First-principles data

* amorphous Ga-Zn oxide (Ga:Zn = 5:1), Ga atom (bonded to 4 O at 1.79 to 1.91 Å), defect-free, quenched sample 3: r²SCAN (remark: such values missed their lab check; a learned potential made the glass) quadrupole coupling C_Q of ⁷¹Ga -23.6 MHz, field-gradient asymmetry η 0.68
* a-Ga-Zn-O (cation ratio Ga:Zn = 2:1), Ga atom (bonded to 5 O at 1.84 to 2.00 Å), no defects, quench #4: HSE06 on r2SCAN geometries (remark: such values missed their lab check; a learned potential made the glass) quadrupole coupling C_Q of ⁷¹Ga 5.1 MHz